Simulation summary

We ran r2SCAN+rVV10//rev-vdW-DF2 on the reaction N2O* → NO* + N* on Ru(0001) precovered with 9.8 CO per nm² (1.02 nm² cell) (remark: the same calculation in rev-vdW-DF2 missed its lab check on clean surfaces' barriers; the barrier may be too high, as the path starts above the reactants' lowest state) and found that its activation barrier from the adsorbed reactant is 0.27 eV, its reverse activation barrier from the separately adsorbed products is 2.04 eV, its energy of the transition state relative to the gas-phase reactant is -0.66 eV and its energy of the transition state less that on the clean surface, both relative to the gas is 0.71 eV. We ran rev-vdW-DF2 on the reaction MoH2Cp2* → MoH2(Cp)* + (Cp)* on Mo(110) precovered with 6.8 O per nm² (1.75 nm² cell) (remark: this method missed its lab check on clean surfaces' barriers; an adsorbate's ring lies on the surface, and has nearly left its metal) and found that its activation barrier from the adsorbed reactant is 0.30 eV. When the reaction Al(dmap)(CH3)2* → Al(CH3)2* + dmap* on Al/Cu-terminated η2-CuAl(001) (axes b < c < a) (dmap: 1-dimethylamino-2-propoxide) is calculated with rev-vdW-DF2 (remark: this method missed its lab check; the barrier may be too low, as DFT didn't follow the whole path), the activation barrier from the adsorbed reactant is 1.04 eV and the energy of the transition state relative to the gas-phase reactant is -0.87 eV. When the reaction CH3CH2I* → C2H5* + I* on Ir(111) precovered with 7.8 Cl per nm² (1.03 nm² cell) is calculated with RPBE//rev-vdW-DF2 (remark: the barrier may be too high, as the path starts above the reactants' lowest state; the layer rearranges into a higher form than its reference, and a lower one may exist; the search may have missed a lower arrangement of the layer; a lower path, on which other bonds change too, may exist; the reactant is unbound in this method, so this means little), the activation barrier from the adsorbed reactant is 2.06 eV. We ran optB88-vdW//rev-vdW-DF2 on the reaction cyclo[CH(SiH)CHCHCHCH]* → cyclo[CH(Si)CHCHCHCH]* + H* on Si-terminated Mo5Si3(110) (remark: the same calculation in rev-vdW-DF2 missed its lab check) and found that its activation barrier from the adsorbed reactant is 0.73 eV. When the reaction Al(N(CH3)2)2Cl* → Al(N(CH3)2)2* + Cl* on Al/Cu-terminated θ-CuAl2(101) is calculated with optB88-vdW//rev-vdW-DF2 (remark: the same calculation in rev-vdW-DF2 missed its lab check), the activation barrier from the adsorbed reactant is 0.64 eV and the energy of the transition state relative to the gas-phase reactant is -1.91 eV. When the reaction Rh(MeCp)(chd)* → Rh(cyclo[CH2CHCHCHCHCH])(MeCp)* + H* on Rh(211) precovered with 7.9 NH per nm² (1.78 nm² cell, chd: 1,3-cyclohexadiene) is calculated with r2SCAN+rVV10//rev-vdW-DF2 (remark: the same calculation in rev-vdW-DF2 missed its lab check on clean surfaces' barriers; the barrier may be too low, as DFT didn't follow the whole path; the slab's lower magnetic state isn't used), the activation barrier from the adsorbed reactant is 1.65 eV and the energy of the transition state relative to the gas-phase reactant is 0.41 eV. When the reaction Mo((CH3)3CN)2(NH2)* → Mo((CH3)3CN)2* + NH2* on Mo/N-terminated β-Mo2N(001) is calculated with rev-vdW-DF2 (remark: this method missed its lab check; the program warned about an electronic state), the activation barrier from the adsorbed reactant is 0.58 eV. When the reaction Pt(CH3)3(Cp)* → Pt(CH3)3* + (Cp)* on Si-terminated PtSi(011) (axes b < a < c) precovered with 2.5 H per nm² (cell cross-section 1.58 nm^2) is calculated with r2SCAN+rVV10//rev-vdW-DF2 (remark: the same calculation in rev-vdW-DF2 missed its lab check on clean surfaces' barriers; the path may rise further; only an estimate, as no saddle converged), the activation barrier from the adsorbed reactant is 0.35 eV. We ran rev-vdW-DF2 on the reaction Ni(CH2CHCH2)(Cp)* → Ni(cyclo[CCHCHCHCH])(CH2CHCH2)* + H* on Al/Ni-terminated NiAl(110) precovered with 2.1 CH3CH(CH2)CH3 per nm² (cell cross-section 0.94 nm^2) (remark: this method missed its lab check on clean surfaces' barriers) and found that its activation barrier from the adsorbed reactant is 1.01 eV, its energy of the transition state relative to the gas-phase reactant is 0.30 eV and its energy of the transition state less that on the clean surface, both relative to the gas is 0.11 eV. When the carbon-depositing step COH* → OH* + C* on aluminum-terminated Ni₂Al₃(10-11) is calculated with optB88-vdW//rev-vdW-DF2 (remark: the same calculation in rev-vdW-DF2 missed its lab check), the activation barrier from the adsorbed reactant is 0.08 eV. We ran r2SCAN+rVV10//rev-vdW-DF2 on the decomposition of RhCl(CO)₂* to RhCl(CO)* + CO* on CH₃-covered Al/Rh-terminated RhAl(110) at 5.9 CH₃/nm² (cell cross-section 1.01 nm^2) (remark: the same calculation in rev-vdW-DF2 missed its lab check on clean surfaces' barriers; it may split as it lands) and found that its activation barrier from the adsorbed reactant is 0.10 eV.